Computed values

[HISS + one-dimensional multiphonon theory with HSE06 coupling] wurtzite GaN [P63mc], Cd on Ga's site next to Si on Ga's site, net spin 1 μB at charge +1 and 0 μB at charge 0 (remark: such values missed their lab check badly, and real capture can be far faster): direct non-radiative multiphonon capture cross-section for holes at 300 K, defect initially in charge state 0 = 9.9e-16 cm²